DFT results

Calculations on Te on Si's site next to interstitial Cl in diamond cubic Si (space group Fd-3m) (charge +1, C1 but nearly Cs symmetry) with r²SCAN (remark: may depend on the cell's size and k-points) yield a bond length Cl-Si (at the defect) of 2.072 Å and a net spin moment of 0 μB.